Computed values

compound, system, functional, remark, segregation energy from a substitutional site in bulk Ru (negative if bound) (most stable site) [eV]
Re segregated at the Σ7 (21-30)[0001] symmetric tilt grain boundary in hcp Ru, one solute atom per 0.61 nm², DFT-PBEsol, the same calculation in r2SCAN missed its lab check, -0.17